Simulation summary

Within PBEsol, SbAlNP in No. 156 (fixed GaAlNP cell) is found to have a density of states N(E) averaged over approximately E_F ± 0.2 eV of 0.176 states/eV per atom.
PdAl2Si2 in P-3m1 was studied in r²SCAN, where its density of states N(E) averaged over approximately E_F ± 0.2 eV equals 0.286 states/eV per atom.
Within optB86b-vdW, LiAl in Fd-3m (on the lattice of LiIn) is found to have a density of states N(E) averaged over approximately E_F ± 0.2 eV of 0.231 states/eV per atom and a mean magnitude of the group velocity on the Fermi surface of 5.715 10⁵ m/s.
Within PW91, β-Sn in I41/amd (+2% biaxial strain in the (001) plane, other dimensions held) is found to have a density of states N(E) averaged over approximately E_F ± 0.2 eV of 0.539 states/eV per atom, a mean magnitude of the group velocity on the Fermi surface of 12.00 10⁵ m/s, a strain energy per atom of 8.313 meV per atom and an average of the two in-plane principal stresses (tension taken as positive) of 2.082 GPa.
Within PBEsol, a 2D slab of GeGa₂Te₄ is found to have a density of states N(E) averaged over approximately E_F ± 0.2 eV of 0.231 states/eV per atom.
ZrTi₂Si₂Ge in No. 65 (at a pressure of 5 GPa) was studied in PBEsol, where its density of states N(E) averaged over approximately E_F ± 0.2 eV equals 0.521 states/eV per atom.
NbAg in No. 129 (+0.5% equibiaxial strain in (001)) was studied in PBE, where its density of states N(E) averaged over approximately E_F ± 0.2 eV equals 0.790 states/eV per atom and its mean magnitude of the group velocity on the Fermi surface equals 3.999 10⁵ m/s.
CuGa₂SiN₄ in No. 187 (+1.5% equibiaxial strain in (0001)) was studied in PBEsol, where its density of states N(E) averaged over approximately E_F ± 0.2 eV equals 0.190 states/eV per atom, its strain energy per atom equals 6.920 meV per atom and its average of the two in-plane principal stresses (tension taken as positive) equals 7.037 GPa.